DFT results

| Compound | Space group | Case | Theory | Result |
|---|---|---|---|---|
| Ti2W2IrCu3 | I4mm | - | GGA-PBE | formation energy -0.03 eV per atom |
| double perovskite Ba2ZnMoO6 | - | at 12 GPa | HSE06@PBE | computed band gap 4.06 eV |
| InGaSe2 | I4/mcm | - | GGA-PBE | volume 27.6 Å³ per atom |
| ZnTiIr2 | Fm-3m | -2.4% biaxial strain in the (111) plane | r²SCAN | lowest optical phonon at the zone centre (negative if imaginary) 173.0 cm⁻¹ |
| ScBi3O6 | P-3m1 | - | AM05 | computed smallest direct gap 1.390 eV |
| Na2CO3 | P63/mmc | +4.5% biaxial strain in the (0001) plane | WC | mean electron effective mass 0.60 electron masses |
| InCu7O4 | C2/m | +1% strain applied along the [001] axis | GGA-PBE | longest distance from In to its first shell of neighbours 2.550 Å; mean transverse strain -0.472 % |
| Y2GeSiO7 | Cm | -1% (010) biaxial strain | GGA-PBE | mean electron effective mass 0.49 electron masses |